First-principles data

## Lu2AlGaN4 in C2/m
PET-MAD-S 1.6 (machine-learned potential) results
arithmetic mean of the Voigt and Reuss shear moduli: 108.7 GPa
Hill Young's modulus E_H: 277.5 GPa
Poisson's ratio (Voigt–Reuss–Hill average): 0.277
longitudinal wave speed c_L in a polycrystal: 6.091 km s⁻¹
polycrystalline shear wave velocity: 3.385 km s⁻¹
Debye temperature from elastic constants: 504.7 K

## ordered Zr₀.₅Ti₁.₅Pd in Amm2
PET-OMat-S (machine-learned potential) results
arithmetic mean of the Voigt and Reuss shear moduli: 43.60 GPa
Hill Young's modulus E_H: 117.3 GPa
highest Gamma-point phonon wavenumber of the calculated cell: 280.6 cm-1
alloy formation enthalpy from the I4/mmm parent compounds Zr₂Pd and Ti₂Pd: 21.52 meV/atom
Poisson's ratio (Voigt–Reuss–Hill average): 0.346
longitudinal wave speed c_L in a polycrystal: 5.072 km s⁻¹

## Hf₃TaRh₂ in P4/mmm
PET-MAD-S 1.6 (machine-learned potential) results
arithmetic mean of the Voigt and Reuss shear moduli: 41.46 GPa
Hill Young's modulus E_H: 113.6 GPa
elastic stiffness coefficient c11: 183.9 GPa
elastic stiffness coefficient c12: 157.8 GPa
elastic stiffness coefficient c13: 112.3 GPa
elastic stiffness coefficient c33: 183.4 GPa

## AgZnInSe₃ in Cm
PBEsol results
arithmetic mean of the Voigt and Reuss shear moduli: 18.00 GPa
Hill Young's modulus E_H: 48.83 GPa
Poisson's ratio (Voigt–Reuss–Hill average): 0.357
longitudinal wave speed c_L in a polycrystal: 3.769 km s⁻¹
polycrystalline shear wave velocity: 1.779 km s⁻¹
Debye temperature from elastic constants: 202.4 K

## Pt₅Li in P4/mmm
PET-OMat-S (machine-learned potential) results
arithmetic mean of the Voigt and Reuss shear moduli: 49.37 GPa
Hill Young's modulus E_H: 130.2 GPa
elastic stiffness coefficient c11: 284.7 GPa
elastic stiffness coefficient c12: 63.11 GPa
elastic stiffness coefficient c13: 93.72 GPa
elastic stiffness coefficient c33: 111.3 GPa

## ordered Cd₀.₂₅Hg₀.₇₅Se₀.₅S₀.₂₅Te₀.₂₅ in Cm
Stillinger-Weber (force field) results
arithmetic mean of the Voigt and Reuss shear moduli: 20.90 GPa
Hill Young's modulus E_H: 55.34 GPa
highest Gamma-point phonon wavenumber of the calculated cell: 330.3 cm-1
alloy formation enthalpy from the R3m parent compounds CdHg₃Se₃Te and CdHg₃S₃Te: 1.171 meV/atom
Poisson's ratio (Voigt–Reuss–Hill average): 0.324
longitudinal wave speed c_L in a polycrystal: 3.273 km s⁻¹

## ordered Sr₀.₅Ca₁.₅N₂H in P1
PET-OMat-S (machine-learned potential) results
arithmetic mean of the Voigt and Reuss shear moduli: 28.00 GPa
Hill Young's modulus E_H: 70.71 GPa
highest Gamma-point phonon wavenumber of the calculated cell: 1253 cm-1
alloy formation enthalpy from the C2/c parent compounds Sr₂N₂H and Ca₂N₂H: 5.635 meV/atom
Poisson's ratio (Voigt–Reuss–Hill average): 0.263
longitudinal wave speed c_L in a polycrystal: 5.572 km s⁻¹

## Ga₄Al₃N₃Sb₄ in R3m
PBEsol results
arithmetic mean of the Voigt and Reuss shear moduli: 12.72 GPa
Hill Young's modulus E_H: 35.54 GPa
elastic stiffness coefficient c11: 61.20 GPa
elastic stiffness coefficient c12: 42.85 GPa
elastic stiffness coefficient c13: 57.70 GPa
elastic stiffness coefficient c33: 136.1 GPa

## Y3Hg2Ga in P4/mmm
PET-OMat-S (machine-learned potential) results
arithmetic mean of the Voigt and Reuss shear moduli: 27.62 GPa
Hill Young's modulus E_H: 72.25 GPa
elastic stiffness coefficient c11: 84.32 GPa
elastic stiffness coefficient c12: 49.76 GPa
elastic stiffness coefficient c13: 53.65 GPa
elastic stiffness coefficient c33: 81.67 GPa

## AgGaSe₂O₈ in C2/m
PBEsol results
arithmetic mean of the Voigt and Reuss shear moduli: 23.97 GPa
Hill Young's modulus E_H: 61.05 GPa
Poisson's ratio (Voigt–Reuss–Hill average): 0.274
longitudinal wave speed c_L in a polycrystal: 4.016 km s⁻¹
polycrystalline shear wave velocity: 2.242 km s⁻¹

## Sr2MnMgO2Se2 in Cm
PET-OMat-S (machine-learned potential) results
arithmetic mean of the Voigt and Reuss shear moduli: 24.95 GPa
Hill Young's modulus E_H: 64.72 GPa
highest Gamma-point phonon wavenumber of the calculated cell: 613.9 cm-1
Poisson's ratio (Voigt–Reuss–Hill average): 0.297
longitudinal wave speed c_L in a polycrystal: 4.580 km s⁻¹
polycrystalline shear wave velocity: 2.461 km s⁻¹

## FrCuS in Cmcm
PBEsol results
arithmetic mean of the Voigt and Reuss shear moduli: 6.35 GPa
Hill Young's modulus E_H: 17.02 GPa
Poisson's ratio (Voigt–Reuss–Hill average): 0.341
longitudinal wave speed c_L in a polycrystal: 2.241 km s⁻¹
polycrystalline shear wave velocity: 1.101 km s⁻¹

## K₃BiTe₄ in I4̄3m
PET-OMat-S (machine-learned potential) results
arithmetic mean of the Voigt and Reuss shear moduli: 4.52 GPa
Hill Young's modulus E_H: 11.99 GPa
elastic stiffness coefficient c11: 19.78 GPa
elastic stiffness coefficient c12: 7.38 GPa
elastic stiffness coefficient c44: 3.65 GPa
Poisson's ratio (Voigt–Reuss–Hill average): 0.327

## Ca₂MgSbAs in Cmc2₁
PET-OMat-S (machine-learned potential) results
arithmetic mean of the Voigt and Reuss shear moduli: 22.92 GPa
Hill Young's modulus E_H: 57.38 GPa
Poisson's ratio (Voigt–Reuss–Hill average): 0.252
longitudinal wave speed c_L in a polycrystal: 4.360 km s⁻¹
polycrystalline shear wave velocity: 2.512 km s⁻¹
Debye temperature from elastic constants: 275.0 K

## ordered Ga₀.₄Al₀.₆P₀.₆As₀.₄ in R3m
GFN1-xTB (tight binding) results
arithmetic mean of the Voigt and Reuss shear moduli: 34.19 GPa
Hill Young's modulus E_H: 87.24 GPa
elastic stiffness coefficient c11: 118.1 GPa
elastic stiffness coefficient c12: 42.70 GPa
elastic stiffness coefficient c13: 34.24 GPa
elastic stiffness coefficient c33: 125.3 GPa

## InGa₃N₃As in P3m1
PET-OMAD-S (machine-learned potential) results
arithmetic mean of the Voigt and Reuss shear moduli: 48.58 GPa
Hill Young's modulus E_H: 128.2 GPa
elastic stiffness coefficient c11: 174.2 GPa
elastic stiffness coefficient c12: 93.57 GPa
elastic stiffness coefficient c13: 75.25 GPa
elastic stiffness coefficient c33: 231.9 GPa

## CaY2F8 in C2/m
PBEsol results
arithmetic mean of the Voigt and Reuss shear moduli: 26.74 GPa
Hill Young's modulus E_H: 69.61 GPa
Poisson's ratio (Voigt–Reuss–Hill average): 0.302
longitudinal wave speed c_L in a polycrystal: 5.109 km s⁻¹
polycrystalline shear wave velocity: 2.723 km s⁻¹

## Ca2Li3 in P-3m1
PET-MAD-S 1.6 (machine-learned potential) results
arithmetic mean of the Voigt and Reuss shear moduli: 8.63 GPa
Hill Young's modulus E_H: 21.41 GPa
elastic stiffness coefficient c11: 21.71 GPa
elastic stiffness coefficient c12: 10.13 GPa
elastic stiffness coefficient c13: 9.03 GPa
elastic stiffness coefficient c33: 23.91 GPa

## LiRuCl₆ in P1̄
PBEsol results
arithmetic mean of the Voigt and Reuss shear moduli: 11.94 GPa
Hill Young's modulus E_H: 29.93 GPa
maximum local spin moment: 1.497 μB
Poisson's ratio (Voigt–Reuss–Hill average): 0.253
longitudinal wave speed c_L in a polycrystal: 3.384 km s⁻¹
polycrystalline shear wave velocity: 1.946 km s⁻¹

## Na₂LiTaO₄ in Cm
PBEsol results
arithmetic mean of the Voigt and Reuss shear moduli: 34.55 GPa
Hill Young's modulus E_H: 87.33 GPa
highest Gamma-point phonon wavenumber of the calculated cell: 719.8 cm-1
Poisson's ratio (Voigt–Reuss–Hill average): 0.264
longitudinal wave speed c_L in a polycrystal: 4.464 km s⁻¹
polycrystalline shear wave velocity: 2.529 km s⁻¹

## HgZn3Se2Te2 in R3m
Stillinger-Weber (force field) results
arithmetic mean of the Voigt and Reuss shear moduli: 25.18 GPa
Hill Young's modulus E_H: 67.07 GPa
elastic stiffness coefficient c11: 103.2 GPa
elastic stiffness coefficient c12: 51.07 GPa
elastic stiffness coefficient c13: 46.15 GPa
elastic stiffness coefficient c33: 105.2 GPa

## ordered NaMgP₀.₅As₀.₅ in P4mm
PET-MAD-S 1.6 (machine-learned potential) results
arithmetic mean of the Voigt and Reuss shear moduli: 29.71 GPa
Hill Young's modulus E_H: 71.45 GPa
elastic stiffness coefficient c11: 90.73 GPa
elastic stiffness coefficient c12: 5.06 GPa
elastic stiffness coefficient c13: 21.02 GPa
elastic stiffness coefficient c33: 84.93 GPa

## LiTaN₂ in R3̄m
SevenNet-0 (machine-learned potential) results
arithmetic mean of the Voigt and Reuss shear moduli: 46.29 GPa
Hill Young's modulus E_H: 121.2 GPa
elastic stiffness coefficient c11: 339.6 GPa
elastic stiffness coefficient c12: 129.7 GPa
elastic stiffness coefficient c13: 18.77 GPa
elastic stiffness coefficient c33: 117.5 GPa

## ordered CuHgScTe₀.₅S₂.₅ in P1
PBEsol results
arithmetic mean of the Voigt and Reuss shear moduli: 11.70 GPa
Hill Young's modulus E_H: 33.06 GPa
Poisson's ratio (Voigt–Reuss–Hill average): 0.413
longitudinal wave speed c_L in a polycrystal: 3.811 km s⁻¹
polycrystalline shear wave velocity: 1.468 km s⁻¹

## In₂PbI₅Cl in P1
r²SCAN results
arithmetic mean of the Voigt and Reuss shear moduli: 3.79 GPa
Hill Young's modulus E_H: 10.12 GPa
highest Gamma-point phonon wavenumber of the calculated cell: 207.8 cm-1
alloy formation enthalpy from the R3 parent compounds In₂PbI₆ and In₂PbCl₆: 13.81 meV/atom
Poisson's ratio (Voigt–Reuss–Hill average): 0.337
longitudinal wave speed c_L in a polycrystal: 1.760 km s⁻¹

## Fr₂CuAgO₄ in Amm2
PBEsol+U results
arithmetic mean of the Voigt and Reuss shear moduli: 10.67 GPa
Hill Young's modulus E_H: 28.69 GPa
highest Gamma-point phonon wavenumber of the calculated cell: 621.0 cm-1
alloy formation enthalpy from the Cmcm parent compounds FrCuO₂ and FrAgO₂: 7.723 meV/atom
Poisson's ratio (Voigt–Reuss–Hill average): 0.344
longitudinal wave speed c_L in a polycrystal: 2.740 km s⁻¹

## Sc₂In₂YN₅ in R3m
PET-OMat-S (machine-learned potential) results
arithmetic mean of the Voigt and Reuss shear moduli: 94.81 GPa
Hill Young's modulus E_H: 239.8 GPa
elastic stiffness coefficient c11: 331.5 GPa
elastic stiffness coefficient c12: 106.1 GPa
elastic stiffness coefficient c13: 84.26 GPa
elastic stiffness coefficient c33: 317.3 GPa

## Au₂HgSiTe₄ in I4̄2m
MACE-MPA-0 (machine-learned potential) results
arithmetic mean of the Voigt and Reuss shear moduli: 10.45 GPa
Hill Young's modulus E_H: 28.93 GPa
elastic stiffness coefficient c11: 51.40 GPa
elastic stiffness coefficient c12: 39.84 GPa
elastic stiffness coefficient c13: 36.81 GPa
elastic stiffness coefficient c33: 47.38 GPa

## Mg2ScAl3O8 in Cm
PBEsol results
arithmetic mean of the Voigt and Reuss shear moduli: 58.31 GPa
Hill Young's modulus E_H: 158.8 GPa
Poisson's ratio (Voigt–Reuss–Hill average): 0.361
longitudinal wave speed c_L in a polycrystal: 8.269 km s⁻¹
polycrystalline shear wave velocity: 3.852 km s⁻¹

## MgZn₂S₂Se in P3m1
PET-OMat-S (machine-learned potential) results
arithmetic mean of the Voigt and Reuss shear moduli: 24.74 GPa
Hill Young's modulus E_H: 65.08 GPa
elastic stiffness coefficient c11: 99.38 GPa
elastic stiffness coefficient c12: 41.19 GPa
elastic stiffness coefficient c13: 34.83 GPa
elastic stiffness coefficient c33: 107.7 GPa

## ordered PtGeTe₀.₂₅S₀.₇₅ in R3
PET-MAD-S 1.6 (machine-learned potential) results
arithmetic mean of the Voigt and Reuss shear moduli: 73.09 GPa
Hill Young's modulus E_H: 185.7 GPa
highest Gamma-point phonon wavenumber of the calculated cell: 317.0 cm-1
alloy formation enthalpy from the P213 parent compounds PtGeTe and PtGeS: 43.51 meV/atom
Poisson's ratio (Voigt–Reuss–Hill average): 0.270
longitudinal wave speed c_L in a polycrystal: 4.857 km s⁻¹

## PtAuAg2 in P4mm
MACE-MPA-0 (machine-learned potential) results
arithmetic mean of the Voigt and Reuss shear moduli: 36.74 GPa
Hill Young's modulus E_H: 99.97 GPa
elastic stiffness coefficient c11: 191.6 GPa
elastic stiffness coefficient c12: 69.05 GPa
elastic stiffness coefficient c13: 103.6 GPa
elastic stiffness coefficient c33: 142.1 GPa